With DFT (r2SCAN), we obtain for AgNiTe in #129 a density of states at the Fermi energy of 0.52 per eV per atom. With DFT (r2SCAN), we obtain for Hf<sub>3</sub>Mo<sub>2</sub>Pd in #65 a density of states at the Fermi energy of 1.01 per eV per atom.